Simulation summary

We ran r2SCAN meta-GGA on CuInAl4S8 in R3m and found that its net magnetic moment μ is 0.00 μB per atom.